Crystal; Theory; Remark; Conduction band offset Ec(film) − Ec(substrate) [eV]
cubic lead sulfide (100)/β-SiB₃ (010) heterojunction; r2SCAN+rVV10 with HSE06 band edges; this method missed its lab check; -1.09